Calculated properties

Q: What does CCSD(T)//ωB97X-D3(BJ) give for gaseous MoCl(CO)2 (name: dicarbonylchloromolybdenum) (remark: not checked against measurements)?
A: The anion vertical detachment energy is 2.94 eV.

Q: What does r2SCAN+rVV10 give for the band of the symmetric N-H stretch of weakly hydrogen-bonded NH2 bonded to Al (6 modes per cell) on AlN(10-10) surface with each top-layer Al capped by one NH2 and each top-layer N by one H (0.9 nm² surface cell)?
A: The mean length of the stretching bonds is 1.016 Å, the Cartesian force constant between the bond's two atoms (along the bond) is 40.3 eV/Å² and the hydrogen-bond length from H to N is 2.23 Å.

Q: What does r2SCAN+rVV10//rev-vdW-DF2 give for the reaction Cu(iPr-amd)* → Cu* + iPr-amd* on Cu(111) (iPr-amd: N,N'-diisopropylacetamidinate) (remark: this method puts whole depositions too far uphill)?
A: The reaction energy (each species adsorbed separately) is 0.20 eV.

Q: What does harmonic transition-state theory on optB88-vdW//rev-vdW-DF2 give for cleavage of CH3CH* into CH3* and CH* on PtSi(011) terminated by Si (axis convention b < a < c) (remark: the same calculation in rev-vdW-DF2 missed its lab check on barriers; the surface itself rearranges)?
A: The log10 of the backward rate constant in s⁻¹ (300 °C, per site at unit coverages) is -7.9.

Task: estimate the DD-PBE0 + transition-state theory with r2SCAN prefactors result for oxygen vacancy in amorphous mixed In–Ga oxide, metal ratio In:Ga = 1:2 (mean over samples) (remark: a learned potential made the glass; not checked against measurements).
Answer: activation energy of the defect's diffusivity (charge +2, 100 to 400 °C) 1.54 eV

Task: estimate the scalar-relativistic r2SCAN result for a pair of neutral Mn and Sn atoms in vacuum (tin projectile, manganese target at rest, energies in the laboratory system, classical scattering by the repulsive branch of the lowest state identified) (remark: not checked against measurements).
Answer: nuclear stopping cross section (at 316 eV) 617 eV Å², nuclear stopping cross section (at 948 eV) 1130 eV Å², nuclear stopping cross section (at 3161 eV) 1980 eV Å² and nuclear stopping cross section (at 9482 eV) 3150 eV Å²

Task: estimate the ωB97M-V/SMD//B3LYP-D4 with no outer waters result for aqueous-phase [Ru(C3H4N2)(OH)(H2O)4]2+ (octahedral, doublet, ligand bound by 1 ring N, protonated at ring N; ligand, in any protonation state: imidazole).
Answer: HOMO energy -9.299 eV, LUMO energy (may be a diffuse state) -0.718 eV, continuum solvation energy -868.0 kJ/mol and dipole moment (about the center of mass) 5.69 D

Task: estimate the r2SCAN-D4//PBE0-D3(BJ) result for the gas-phase reaction Mo((CH3)3CN)2(N(CH3)2)2 → Mo((CH3)3CN)2(CH3NCH2) + HN(CH3)2 (remark: not checked against measurements).
Answer: reaction enthalpy at 298 K 220.8 kJ/mol

Task: estimate the PBEsol result for substitutional Si on the Ir site at the Σ3 (111)[1-10] symmetric tilt grain boundary of CsCl-type IrAl (one segregated atom for every 0.62 nm² of boundary) (remark: not checked against measurements; the fracture surfaces are metastable).
Answer: Rice-Wang change in the work of separation per solute atom (negative if embrittling) (solute left where the cleavage finds it) -1.78 eV

Task: estimate the RPBE//rev-vdW-DF2 result for the reaction RhCl(PF3)2* → Rh(PF3)2* + Cl* on Rh(111) precovered with 5.1 H per nm² (1.57 nm² cell) (remark: the top lies below the separated reactants or products).
Answer: energy of the transition state relative to the gas-phase reactant -1.44 eV and energy of the transition state less that on the clean surface, both relative to the gas 0.17 eV

Q: What does CCSD(T)//ωB97X-D3(BJ) give for gaseous LiF (name: lithium fluoride) (remark: not checked against measurements)?
A: The vertical ionization energy is 11.53 eV, the adiabatic ionization energy is 11.00 eV, the vertical electron affinity is 0.34 eV and the anion vertical detachment energy is 0.38 eV.

Q: What does transition-state theory on ωB97M-V//r2SCAN+rVV10 give for the reaction [C4H10O3P]H* + Hf(NMe2)4 → [C4H10O3P]Hf(NMe2)3* + HNMe2 (Hf(NMe2)4 = tetrakis(dimethylamido)hafnium) at a full inhibitor layer of butylphosphonic acid (bound by BuPO3H2 + OH* → PC4H10O3* + H2O; 4.5 per nm²), less one molecule per cell, on hydroxylated ZrO2(-111) in the monoclinic phase, with 4.5 bridging OH/nm² (1.33 nm² periodic slab, gas held at 10 Pa) (remark: not checked against measurements; a chelated product may be lower; the reference layer relaxed to a lower form; with estimated vibrations)?
A: The Arrhenius activation energy of desorption of the gaseous product (250 °C) is 0.90 eV and the log10 of the rate constant of desorption of the gaseous product in s⁻¹ (250 °C) is 10.8.

Q: What does PBEsol give for B migration by the interstitial mechanism in HfSiO4 (I41/amd) (path: the lowest for long-range travel along one line, charge +3) (remark: not checked against measurements)?
A: The lowest principal value of the saddle's elastic dipole less the ground state's orientation average (positive if it expands the crystal) is -5.2 eV, the middle principal value of the saddle's elastic dipole less the ground state's orientation average (positive if it expands the crystal) is 4.3 eV and the highest principal value of the saddle's elastic dipole less the ground state's orientation average (positive if it expands the crystal) is 6.9 eV.

Task: estimate the HSE06 ΔSCF on r2SCAN geometries result for a metal with a share of the trapped electrons at an O vacancy (charge 0) in amorphous Ga-Zn mixed oxide with a molar Ga-to-Zn ratio of 5:1 (remark: not checked against measurements; a learned potential made the glass).
Answer: core-level Ga 2p binding-energy shift (relative to its element's mean in the defect-free film, mean over 14 sites where that is Ga) -0.30 eV, core-level Ga 2p binding-energy shift (relative to its element's mean in the defect-free film, lowest of 14 sites where that is Ga) -0.69 eV, core-level Ga 2p binding-energy shift (relative to its element's mean in the defect-free film, highest of 14 sites where that is Ga) 0.31 eV, scatter (1σ) of the core-level Ga 2p binding-energy shift (over 14 sites where that is Ga) 0.30 eV, core-level Ga 2p binding-energy shift (relative to its element's mean in the defect-free film, mean over the 11 sites where it's bonded to 3 O) -0.37 eV and core-level Ga 2p binding-energy shift (relative to its element's mean in the defect-free film, mean over the 3 sites where it's bonded to 4 O) -0.04 eV

Task: estimate the PBEsol + defect scattering theory result for the N_i defect in Ru2 Si1 (Pnma) (remark: not checked against measurements).
Answer: residual resistivity in the dilute limit (averaged over directions) 28.9 μΩ cm per at.%

Task: estimate the r2SCAN+rVV10 result for calcium- and zirconium-codoped wurtzite GaN, with 4.17% and 4.17% of cation sites occupied, respectively (fully relaxed, single Ga44Ca2Zr2N48 SQS) (remark: this method missed its lab check).
Answer: optical permittivity perpendicular to c 5.55 and optical permittivity along c 5.72

Q: What does r2SCAN-D4//ωB97X-D3(BJ) give for the gas-phase dissociative ionization e⁻ + ZnCp2 → ZnCp + Cp⁺ + 2 e⁻ (remark: not checked against measurements)?
A: The thermochemical threshold energy at 0 K is 10.58 eV.

Task: estimate the r2SCAN+rVV10//rev-vdW-DF2 result for CH2C(O)NC* on Ru(10-15) (remark: the same calculation in rev-vdW-DF2 missed its lab check).
Answer: formation energy (against CH4(g), NH3(g), H2O(g) and H2(g)) 3.25 eV

Q: What does LAK + Boltzmann transport with a constant relaxation time give for In1 Lu1 Pt1 (P-62m) (structure optimized with r2SCAN) (remark: the same calculation in r2SCAN missed its lab check on Hall coefficients for a constant mean free path; so anisotropic that a polycrystal's value can lie far from the mean)?
A: The ordinary weak-field Hall coefficient at 295 K (negative if electron-like) (field along a) is 2.62 ×10⁻¹⁰ m³/C, the ordinary weak-field Hall coefficient at 295 K (negative if electron-like) (field along c) is 14.8 ×10⁻¹⁰ m³/C and the ordinary weak-field Hall coefficient at 295 K (negative if electron-like) (averaged over directions) is 6.69 ×10⁻¹⁰ m³/C.

Q: What does B3LYP-D4/C-PCM give for the second transition state for Si–O bond cleavage in Si(OSiH3)2(OH)-OSiH3 (SiO2 cluster model) by H2SO4 in aqueous solution (3 further explicit waters, etchant at 1 mol/L, its parts already together, associative path; at this point: Si-O breaks)?
A: The Si-O distance (bond to the leaving group) is 2.326 Å and the magnitude of the imaginary frequency is 100 cm-1.

Task: estimate the rev-vdW-DF2 result for Nb5N6 (P63/mcm).
Answer: highest phonon frequency, without LO-TO splitting 662 cm-1, zero-point energy 0.073 eV/atom and vibrational entropy at 298 K per mole of formula units 180.4 J/(mol K)

Task: estimate the RPBE//rev-vdW-DF2 result for breakdown of AlH(CH3)2I already adsorbed on Al/Sc-terminated Al3Sc(111) into AlH(CH3)I* and CH3* (remark: this method puts whole depositions too far uphill).
Answer: reaction energy (each species adsorbed separately) 0.03 eV

Task: estimate the transition-state theory on optB88-vdW//r2SCAN+rVV10 result for the reaction N-H* + MoO2Cl2 → N-MoO2Cl* + HCl at a full inhibitor layer of CF3C2H4SH (bound by CF3C2H4SH + NH2* → C3H4SF3* + NH3; 3.4 per nm²) on amorphous Si3N4 with 4.3×10¹⁴ cm⁻² NH2 and 4.3×10¹⁴ cm⁻² NH (1.16 nm² periodic slab, gas held at 10 Pa) (remark: not checked against measurements; an unconfirmed saddle; its edge-sharing tetrahedra may be unusually reactive; one patch of a glass that a learned potential made; the slab has a lower form; with estimated vibrations).
Answer: log10 of the rate constant of the reaction from the adsorbed state in s⁻¹ (400 °C) 1.0

Q: What does harmonic transition-state theory on RPBE//rev-vdW-DF2 give for ring scission on Mo(321) (*cyclo[BBB] → *BBB)?
A: The log10 of the forward rate constant in s⁻¹ (200 °C) is 11.8, the log10 of the forward rate constant in s⁻¹ (300 °C) is 12.1, the log10 of the forward rate constant in s⁻¹ (400 °C) is 12.3 and the log10 of the backward rate constant in s⁻¹ (300 °C) is 9.4.